Q: What does r²SCAN+rVV10 give for a Cl atom (in Cl3Zr; bonded to Zr; one of 3 alike) of the adsorbed product of the step O-H* + ZrCl4 → O-ZrCl3* + HCl on OH- and H-passivated Ge(100)-2×1 (one of each per dimer, OH lining one side of the row and H the other) (at a coverage of 0.78/nm²) (remark: the product may have lower forms)?
A: The bond length Cl-Zr is 2.44 Å and the height above the adsorbate-free surface's top heavy atom is -0.2 Å.